First-principles data

According to harmonic transition-state theory on rev-vdW-DF2, MoCl5(ads) → MoCl4(ads) + Cl(ads) on Mo(110) at a Zn precoverage of 14.3 nm⁻² (1.12 nm² surface supercell) (remark: this method missed its lab check on clean surfaces' barriers; may be too fast, as any rise to the separated fragments isn't counted) has a log10 of the forward rate constant in s⁻¹ at 200 °C of 11.0, a log10 of the forward rate constant in s⁻¹ at 300 °C of 11.3, a log10 of the forward rate constant in s⁻¹ at 400 °C of 11.5 and a log10 of the reaction probability per incident gas molecule at 300 °C of 0.0.
According to harmonic transition-state theory on RPBE//rev-vdW-DF2, CH3CH* + O* -> CH3C* + OH* on Ru (10-15) has a log10 of the forward reaction rate per site in s⁻¹ at unit coverages and 200 °C of -3.2, a log10 of the forward reaction rate per site in s⁻¹ at unit coverages and 300 °C of -0.4, a log10 of the forward reaction rate per site in s⁻¹ at unit coverages and 400 °C of 1.6 and a log10 of the reverse rate constant in s⁻¹ at 300 °C, per site at unit coverages of -0.5.
According to harmonic transition-state theory on RPBE//rev-vdW-DF2, CHCHCHC(ads) → CCHCHC(ads) + H(ads) on the Ir(111) surface has a log10 of the forward rate constant in s⁻¹ at 200 °C of 10.3, a log10 of the forward rate constant in s⁻¹ at 300 °C of 10.8, a log10 of the forward rate constant in s⁻¹ at 400 °C of 11.2 and a log10 of the reverse rate constant in s⁻¹ at 300 °C, per site at unit coverages of 7.7.
According to harmonic transition-state theory on r²SCAN+rVV10//rev-vdW-DF2, the surface reaction between Al(CH3)2* and RhF6* giving Al(CH3)2F* and RhF5* on rhodium (111) (remark: the same calculation in rev-vdW-DF2 missed its lab check on barriers; the energy of spin polarization is rev-vdW-DF2's; the saddle is only one stage's, and another may be higher; a lower minimum lies just before the saddle; DFT didn't follow the whole path; the slab's lower magnetic state isn't used) has a log10 of the forward reaction rate per site in s⁻¹ at unit coverages and 200 °C of 13.0, a log10 of the forward reaction rate per site in s⁻¹ at unit coverages and 300 °C of 13.1 and a log10 of the forward reaction rate per site in s⁻¹ at unit coverages and 400 °C of 13.1.
At the harmonic transition-state theory on r²SCAN+rVV10//rev-vdW-DF2 level, Cl transfer from adsorbed SiClF3 to the Si/Ti-terminated C54-TiSi2(131) surface (unit cell with a < b < c) to give SiF3* and Cl* (remark: the same calculation in rev-vdW-DF2 missed its lab check on barriers) shows a log10 of the forward rate constant in s⁻¹ at 200 °C of 10.5, a log10 of the forward rate constant in s⁻¹ at 300 °C of 10.9, a log10 of the forward rate constant in s⁻¹ at 400 °C of 11.1, a log10 of the reverse rate constant in s⁻¹ at 300 °C, per site at unit coverages of -5.8 and a log10 of the reaction probability per incident gas molecule at 300 °C of -0.1.